Calculated properties

Cd3ZnSe4 (space group P3m1, #156), -2.25% (0001) biaxial strain by DFT-PBEsol => orientationally averaged effective hole mass (harmonic average) 0.164 m0, energy difference ΔE with respect to the unstrained lattice 8.134 meV/atom, average of the two in-plane principal stresses (tension taken as positive) -2.050 GPa
InGa4N5 (space group R3m, #160) by DFT (LDA) => orientationally averaged effective hole mass (harmonic average) 0.453 m0
MgZnO2 (space group P-3m1, #164) by DFT (LDA) => orientationally averaged effective hole mass (harmonic average) 1.208 m0
BiLuO3 (space group P3m1, #156) by DFT-PBE => orientationally averaged effective hole mass (harmonic average) 0.526 m0, elastic tensor component C11 191.7 GPa, elastic tensor component C12 134.5 GPa, elastic tensor component C13 96.89 GPa, elastic tensor component C33 167.0 GPa
W3MoSe8 (space group Imm2, #44), +0.5% (001) biaxial strain by DFT (LDA) => orientationally averaged effective hole mass (harmonic average) 0.854 m0
GeSiP2 (space group P3m1) by GLLB-SC => orientationally averaged effective hole mass (harmonic average) 0.509 m0
ScGeBiTe4, freestanding sheet by DFT (LDA) => orientationally averaged effective hole mass (harmonic average) 0.437 m0
MgTiO3 (space group P4mm, #99), external pressure of 10 GPa by PBE+U (remark: doubtful) => orientationally averaged effective hole mass (harmonic average) 1.504 m0
WTe2, sheet, -1.5% biaxial strain in its plane by PBE+SOC => orientationally averaged effective hole mass (harmonic average) 0.329 m0, energy difference ΔE with respect to the unstrained lattice 5.515 meV/atom, average in-plane stress (tensile positive) -1.620 N/m
SnSiO4 (space group F222, #22), -1% (001) biaxial strain by DFT-PBE (remark: doubtful) => orientationally averaged effective hole mass (harmonic average) 2.721 m0
AlN (space group Fm-3m), at 1.5 GPa by DFT (r2SCAN) => orientationally averaged effective hole mass (harmonic average) 0.577 m0
K2GeAs2 (space group Ibam, #72), +3% (001) biaxial strain by WC => orientationally averaged effective hole mass (harmonic average) 1.031 m0
AlB7N8 (space group Fmm2, #42) by r2SCAN+D3(BJ) (remark: doubtful) => orientationally averaged effective hole mass (harmonic average) 1.309 m0
cubic RbPbBr3 (space group Pm-3m) by BLYP => orientationally averaged effective hole mass (harmonic average) 0.168 m0
Cd4MgSe5 (space group I-4m2, #119) by rSCAN => orientationally averaged effective hole mass (harmonic average) 0.317 m0
Sr2ScTaO6 (space group P4/mmm, #123) by DFT-PBE => orientationally averaged effective hole mass (harmonic average) 1.475 m0